First-principles data

cubic carbon (#227), Pt at a substitutional site (PtC), charge -2, spin 1, about C3v symmetry, nucleus: C with 4 C at 1.51 to 1.56 Å, 3.86 Å from the atom with the most spin, mean of 3 alike by PBEsol on HSE06 geometries (remark: the ground state is unsure) -> A_iso(¹³C) 7.96 MHz, anisotropic ¹³C HFC A_aniso (A∥ = A_iso + 2A_aniso) 0.59 MHz, N↑ − N↓ in the atom's Voronoi cell 0.009 electrons
4H-silicon carbide, complex formed by a vanadium substitutional on Si and an Al substitutional on Si, 4H polytype, charge -1, spin 1/2, on the hexagonal site of Si and the quasi-cubic site of Si, about Cs symmetry, nucleus: C with 2 Si at 1.84 Å, 1 V at 1.92 Å and 1 Al at 2.00 Å, 1.92 Å from the atom with the most spin by r2SCAN on HSE06 geometries (remark: in a test radical the isotropic part was over 25% off the all-electron value) -> A_iso(¹³C) -20.3 MHz, anisotropic ¹³C HFC A_aniso (A∥ = A_iso + 2A_aniso) -2.57 MHz